Simulation summary

Q: What does r²SCANh give for CaCdO2 (I41/amd)?
A: The volume per atom is 13 A^3/atom.

Q: What does DFT-r2SCAN give for Ta6Fe7 (R-3m)?
A: The maximum on-site magnetic moment is 2.60 μB, the μ0M is 0.00 T, the spin polarization ratio at the Fermi energy (absolute value) is 0.0 % and the magnetic energy difference ΔE = E_other − EFM (lowest-energy other order) is -16 meV per magnetic atom.

Task: estimate the HSE06 under pressure (with r²SCAN+rVV10's cells and pressures) result for Cs2AgSbCl6 double perovskite (Fm-3m).
Answer: HSE06 hydrostatic gap deformation potential ∂Eg/∂ln V 2.65 eV and change in the lowest direct HSE06 energy gap per unit volumetric strain 0.79 eV

Task: estimate the DFT-r2SCAN result for KFe2P4 (I4/mmm).
Answer: E_f -0.3 eV/atom

Task: estimate the r²SCAN+U result for MnSiO4 (Cmmm).
Answer: bulk modulus B0 281 GPa

Task: estimate the r²SCANh result for Ba3PbO5 (P4/mmm).
Answer: net spin moment 0.0 μB per atom

Task: estimate the DFT-r2SCAN result for MoOs (Pm-3m).
Answer: calculated energy band gap 0.0 eV
Measurements on MoOs (phase not stated) find a band gap of 0 eV (a metal, no gap).

Task: estimate the DFT-r2SCAN result for calcium heptafluorotantalate (CaTaF7) (Imma).
Answer: E_f -3.7 eV/atom

Task: estimate the DFT-r2SCAN result for Cr3GeC (Cmcm).
Answer: G-modulus 94 GPa and E 230 GPa

Task: estimate the DFT-r2SCAN result for B4CO4 (Cmc21).
Answer: theoretical density 3.08 g/cm3, energy relative to competing phases 88 meV per atom and E_coh 6.68 eV/atom

Task: estimate the DFT-PBE result for gadolinium monosulfide (GdS) (Fm-3m).
Answer: net spin moment 0.0 μB per atom

Task: estimate the r²SCAN+U result for CaV2O4 (Fddd).
Answer: calculated energy band gap 1.2 eV
In the lab, CaV2O4 (Pnma) shows an optical gap of 0.07 eV (onset of optical conductivity, optical conductivity from reflectivity).

Task: estimate the DFT-r2SCAN result for Rb2AgF5 (P4/mmm).
Answer: volume per atom 20 A^3/atom

Q: What does r²SCAN+U, with Eu²⁺ and U = 5 eV give for Eu2(OH)F3 (Pmn21)?
A: The Eg (r2SCAN+U, 4f electrons included) is 2.92 eV.

Q: What does DFT-r2SCAN give for La2FeAs4 (P21)?
A: The net spin moment is 0.0 μB per atom.

Task: estimate the DFT-r2SCAN result for HfTaIr4B4 (P1).
Answer: E_f -0.6 eV/atom

Task: estimate the DFT-PBE result for Mn5Si3-type Zr5Si3 (P63/mcm).
Answer: bulk modulus B0 129 GPa

Q: What does DFT-HSE06 give for BaSnH3 (C2/m)?
A: The net spin moment is 0.0 μB per atom.

Q: What does DFT-r2SCAN give for NaGe2N3 (Cc)?
A: The theoretical density is 4.82 g/cm3 and the E_coh is 4.09 eV/atom.

Q: What does DFT-r2SCAN give for CeFeCoB6 (Imm2)?
A: The theoretical density is 6.55 g/cm3, the energy relative to competing phases is 45 meV per atom, the E_coh is 6.09 eV/atom and the D(EF) is 0.29 per eV per atom.

Task: estimate the DFT-r2SCAN result for ordered In0.5Ga0.5S (Pmn21).
Answer: E_f -0.7 eV/atom

Q: What does DFT-r2SCAN give for LiCrHfSe4 (P2/m)?
A: The net spin moment is 0.0 μB per atom.

Q: What does DFT-r2SCAN give for ZnPt(CN)2 (Cmc21)?
A: The volume per atom is 16 A^3/atom.

Task: estimate the r²SCAN+rVV10 result for HgRuBr2F4 (C2/m).
Answer: E_f -1.4 eV/atom

Q: What does DFT-r2SCAN give for Y2NiRuO6 (P21/c)?
A: The E_f is -2.5 eV/atom.

Task: estimate the r²SCAN+rVV10 result for CdV2O5Cl2 (P21/m).
Answer: theoretical density 3.80 g/cm3, E_coh 4.95 eV/atom and D(EF) 0.08 per eV per atom

Task: estimate the DFT-HSE06 result for RuOsTe4 (P21/c).
Answer: calculated min. direct gap 0.71 eV

Q: What does r²SCAN+rVV10 give for Cs3AlO3 (C2/m)?
A: The E_f is -2.2 eV/atom.

Q: What does DFT-HSE06 give for NiAlF6 (P21/c)?
A: The lowering of the HSE06 energy gap when all spins are set parallel is 0.01 eV and the HSE06 band gap in the ferromagnetic state is 2.96 eV.

Task: estimate the DFT-r2SCAN result for distrontium cerate (Sr2CeO4) (Pbam).
Answer: net spin moment 0.0 μB per atom

Task: estimate the DFT-PBEsol result for Mo2Cr4Mn5 (R-3m).
Answer: theoretical density 8.75 g/cm3 and D(EF) 1.28 per eV per atom

Q: What does DFT-r2SCAN give for AlSiO2(PO4) (I222)?
A: The E_f is -2.8 eV/atom.